Simulation summary

r2SCAN+rVV10 gives the reaction Mo(MeCp)(CO)2(NO) → O* + C8H7MoNO2* (Mo(MeCp)(CO)2(NO) = dicarbonyl(methylcyclopentadienyl)(nitrosyl)molybdenum) at a full inhibitor layer of bis(dimethylamino)dimethylsilane (bound by SiMe2(NMe2)2 → SiC4H12N* + C2H6N*; 1.1 per nm²) on clean TiN (100) facet (1.78 nm² cell) (remark: its electronic state is in doubt) a Bader charge of the reacting Ti atom at the transition state of 1.95 e, a Bader charge of the reacting N atom at the transition state of -0.80 e and a Bader charge of the reacting O atom at the transition state of -0.84 e.